DFT results

1. monoclinic Cd2Al3GaS8 (space group C2, no. 5), +3% (010) biaxial strain: r2SCAN meta-GGA maximum distance from Cd to its first-shell neighbors 2.578 Å, strain component in the direction normal to (010) -3.903 %
2. orthorhombic SrIrCd4 (space group Pmma, no. 51), -1.5% (001) biaxial strain: DFT (PBEsol) maximum distance from Cd to its first-shell neighbors 3.460 Å, strain component in the direction normal to (001) 1.683 %
3. monoclinic CdMnS2 (space group Cm, no. 8), uniaxial strain ε = +2.4% along [100]: DFT (PBE) maximum distance from Cd to its first-shell neighbors 2.571 Å, mean transverse strain ε_trans -0.803 %
4. CdAs (space group Pbca), +0.8% biaxial strain in the (001) plane: DFT (PBEsol) maximum distance from Cd to its first-shell neighbors 3.057 Å, strain component in the direction normal to (001) -0.737 %
5. monoclinic CoCdSb2S2 (space group Pm, no. 6), -2% (001) biaxial strain: DFT-LDA maximum distance from Cd to its first-shell neighbors 2.869 Å, strain component in the direction normal to (001) 1.667 %
6. Mg2Cd3STe4 (space group Cm), -2.4% uniaxial strain along [010]: DFT (PBE) maximum distance from Cd to its first-shell neighbors 2.864 Å, mean transverse strain ε_trans 0.806 %
7. Cd3ZnSe4 (space group Cm), +1% biaxial strain in the (010) plane: DFT (PBEsol) maximum distance from Cd to its first-shell neighbors 2.672 Å, strain component in the direction normal to (010) -1.042 %
8. orthorhombic MgCdF4 (space group Cmmm, no. 65): DFT (PBEsol) maximum distance from Cd to its first-shell neighbors 2.233 Å
9. orthorhombic CdSb (space group Pbca, no. 61), +1.5% (001) biaxial strain: DFT-LDA maximum distance from Cd to its first-shell neighbors 3.081 Å, strain component in the direction normal to (001) -1.319 %
10. orthorhombic Cd2Zn3Se4Te (space group Imm2, no. 44), -1.5% (001) biaxial strain: DFT (PBE) maximum distance from Cd to its first-shell neighbors 2.808 Å, strain component in the direction normal to (001) 1.796 %
11. monoclinic ZnCdSSe (space group Pm, no. 6), uniaxial strain ε = +1% along [010]: r2SCAN meta-GGA maximum distance from Cd to its first-shell neighbors 2.638 Å, mean transverse strain ε_trans -0.320 %
12. monoclinic Cd3ZnS4 (space group Pm, no. 6), -0.5% (001) biaxial strain: DFT (PBEsol) maximum distance from Cd to its first-shell neighbors 2.538 Å, strain component in the direction normal to (001) 0.424 %
13. orthorhombic CdZnO2 (space group Pmc2_1, no. 26), uniaxial strain ε = +1% along [100]: DFT (PBE) maximum distance from Cd to its first-shell neighbors 2.256 Å, mean transverse strain ε_trans -0.354 %
14. monoclinic Be3CdO4 (space group Pm, no. 6), +3% (001) biaxial strain: DFT (PBEsol) maximum distance from Cd to its first-shell neighbors 2.187 Å, strain component in the direction normal to (001) -2.504 %
15. Mg2Cd2S3Se (space group Cmmm), +1% biaxial strain in the (010) plane: DFT (PBE) maximum distance from Cd to its first-shell neighbors 2.749 Å, strain component in the direction normal to (010) -0.713 %
16. orthorhombic Cd2Mg2S3Te (space group Pmmm, no. 47), at 4 GPa: r2SCAN meta-GGA maximum distance from Cd to its first-shell neighbors 2.849 Å, volume strain εV -4.859 %
17. orthorhombic CdTiH3F3 (space group Pmmm, no. 47), uniaxial strain ε = +1.2% along [010]: DFT (PBEsol) maximum distance from Cd to its first-shell neighbors 1.933 Å, mean transverse strain ε_trans -0.057 %
18. orthorhombic CdHg2Te3 (space group Imm2, no. 44): DFT (PBEsol) maximum distance from Cd to its first-shell neighbors 2.815 Å